Computed values

formula; space group; theory; result
Y4Fe4Al; No. 12; r2SCAN; "shear modulus 30.7 GPa; Young's modulus E 80.1 GPa; ν 0.30; crystal density 5.33 g/cm^3; bulk modulus of elasticity 67.2 GPa; elastic anisotropy index Aᵁ 0.67"
Pd3Ag; Pmm2; r2SCAN; "hyperbolic spectral bandwidth Δ(ħω) 0.00 eV; absorptive part ε2 of the interband dielectric function averaged from 800 to 2500 nm 40"
PaOBr2; R3m; r2SCAN+rVV10; "6d orbital population per Pa atom (occupied states) 1.7; centroid of the occupied Pa 6d PDOS (EF = 0) -5.59 eV; 5f orbital population per Pa atom (occupied states) 1.7; centroid of the occupied Pa 5f PDOS (EF = 0) -2.56 eV; 2p orbital population per O atom (occupied states) 4.5; centroid of the occupied O 2p PDOS (EF = 0) -5.93 eV"
Cm2SiAt2; No. 164; r2SCAN+rVV10; "mean net Bader charge per curium atom 1.48 e; average Si Bader charge -1.78 e; average At Bader charge -0.60 e"
Cr3O8; No. 12; r2SCAN+U+rVV10; "effective hole mass for density of states calculations 11 mₑ; effective density of states in the valence band at 300 K 9.6e+20 cm⁻³; spacing between the uppermost valence band and the next one of like spin 0.07 eV"
Y3Co4Ni2; No. 187; r2SCAN; total magnetic moment per atom 0.18 μB per atom
C15H11Br2CuN2O; P-1; r2SCAN+rVV10; atomic volume 11.1 Å3/atom
BaCaPtO3; No. 12; r2SCAN shifted to the HSE06 gap; "long-wavelength refractive index 2.30; ε∞ 5.31; RI at 589 nm 2.46; static electronic birefringence 0.174; optical anisotropy Δn (589 nm) 0.232; photon energy at which the direct absorption coefficient reaches 1 μm⁻¹ 2.78 eV"
Sr2CaWO6; No. 12; r2SCAN; "Ca quadrupolar coupling constant CQ (absolute value) 1.35 MHz; highest Ca NQR frequency 0.289 MHz; tungsten electric field gradient (Vzz) 2.99 ×10²¹ V/m²; W-site field-gradient asymmetry parameter 0.91"
CuIrTaO6; No. 102; r2SCAN; total magnetic moment per atom 0.00 μB per atom
Hf3VPd12; No. 123; r2SCAN; "vanadium electric field gradient (Vzz) 0.83 ×10²¹ V/m²; V-site field-gradient asymmetry parameter 0.00; V quadrupolar coupling constant CQ (absolute value) 1.04 MHz; highest V NQR frequency 0.223 MHz"
La3Ge3Cl2; No. 12; r2SCAN+rVV10; incompressibility 63 GPa
La4GeAs2Se; No. 10; r2SCAN+rVV10; "5d orbital population per La atom (occupied states) 1.9; 4f orbital population per La atom (occupied states) 0.2; centroid of the occupied La 4f PDOS (EF = 0) -1.54 eV; 4s orbital population per Ge atom (occupied states) 1.4; centroid of the occupied Ge 4s PDOS (EF = 0) -7.18 eV; 4p orbital population per Ge atom (occupied states) 3.1"
Na3Ti2O2(PO4)2F; No. 42; r2SCAN; "fluorine electric field gradient (Vzz) 5.79 ×10²¹ V/m²; F-site field-gradient asymmetry parameter 0.28"
YNiSiC; P4/nmm; r2SCAN; "450 nm reflectance 39 %; 550 nm reflectance 41 %; 633 nm reflectance 40 %; 650 nm reflectance 42 %"
Zr2VAg; P4/mmm; r2SCAN; "shortest Zr–V bond length 2.88 Å; shortest Zr–Ag bond length 3.02 Å"